{"compound": "SrMgZnGe2", "space_group": "I-4m2", "system": "(100) surface, 6.6 Å film", "method": "r²SCAN", "surface energy [J/m²]": 0.96}
{"compound": "MgZr4Cu", "space_group": "P4/mmm", "system": "(1 1 0)-oriented surface, 8.8 Å film", "method": "HSE", "remark": "doubtful: the average over energy may be far from the value at the Fermi level itself, and can even change the other way", "DOS within ~0.2 eV of E_F [states/eV per atom]": 0.680}
{"compound": "HfZr2Ag", "space_group": "P4/mmm", "system": "(1 1 0)-oriented surface, 11.1 Å film", "method": "r²SCAN", "remark": "doubtful", "DOS within ~0.2 eV of E_F [states/eV per atom]": 1.181}
{"compound": "V2Pt3Zn", "space_group": "P4/mmm", "system": "(110) surface, 3.8 Å film", "method": "MACE-MPA-0 (machine-learned potential)", "surface energy [J/m²]": 2.04}
{"compound": "CaMg8Y3", "space_group": "P3m1", "method": "optB88-vdW", "DOS within ~0.4 eV of E_F [states/eV per atom]": 0.997}
{"compound": "Li4CuNBr2", "space_group": "Immm", "system": "(1 0 0)-oriented surface, 7.3 Å film", "method": "HSE", "E_vac − E_CBM [eV]": 2.49}
{"compound": "Fe3IrSi4", "space_group": "R3", "system": "neutral Fe-on-Ir antisite, 32-atom cell, from the pure elements", "method": "r²SCAN", "remark": "doubtful: it includes the strain energy of another functional's geometry", "formation enthalpy [eV]": 0.59}
{"compound": "SnSSe", "space_group": "R3m", "system": "neutral S vacancy defect (site 1 of 2), 24-atom cell", "method": "SCAN+rVV10", "net spin magnetic moment per cell [Bohr magnetons]": 0.000, "largest atomic spin magnetic moment [Bohr magnetons]": 0.000}
{"compound": "Ti3Ir2CuGaAl2", "space_group": "Amm2", "system": "neutral Ga antisite on the Ir site, 27-atom cell", "method": "r²SCAN", "DOS within ~0.4 eV of E_F [states/eV per atom]": 0.528}
{"compound": "Ta3W2Mo2P7", "space_group": "P3m1", "system": "neutral P vacancy (site 1 of 7), 42-atom cell", "method": "HISS", "DOS within ~0.4 eV of E_F [states/eV per atom]": 0.317}
{"compound": "SrPdIn4", "space_group": "Cmcm", "method": "PET-OMat-S (machine-learned potential)", "average volume per atom [Å³/atom]": 25.5}
{"compound": "LaPdBi2", "system": "(101) film, about 8 Å thick (on the ordered crystal's own axes)", "method": "HSE", "DOS within ~0.2 eV of E_F [states/eV per atom]": 0.505}